Crystal, System, Method, Remark, Energy relative to AbA BaB stacking [meV per unit cell]
bilayer of H-MoSeTe (Se-Mo-Te from the bottom) on H-MoSeTe (Te-Mo-Se from the bottom) in AbA CbC stacking, "sites lettered from the bottom, anions in capitals", HSE06-D3(BJ) on r2SCAN+rVV10 geometries, "not checked against measurements; sensitive to the layer spacing, which this method didn't relax", 4.71